DFT results

compound; space group; theory; remark; result
orthorhombic Hf6MoW2Pd3; Cmmm, no. 65; r2SCAN; -; mean distance from W to its 8 nearest neighbours 2.839 Å
triclinic ordered Nb4Mo0.5W0.5; P-1, no. 2; PBEsol; -; mean distance from W to its 8 nearest neighbours 2.778 Å
orthorhombic Ta3Nb3Mo2WMn3; Imm2, no. 44; r2SCAN; -; mean distance from W to its 8 nearest neighbours 2.726 Å
ReWCr10; C2/m; r2SCAN; doubtful; "mean distance from W to its 8 nearest neighbours 2.574 Å; mean distance from Re to its 8 nearest neighbours 2.572 Å"
Ti2Ta5W; C2; PBEsol; -; "mean distance from W to its 8 nearest neighbours 2.766 Å; mean distance from Ta to its 8 nearest neighbours 2.815 Å"